Calculated properties

We ran PBEsol+DMFT on a sheet of WMoS$_2$Te$_2$ in P2/m (2 layers thick) and found that its calculated electronic band gap is 1.07 eV.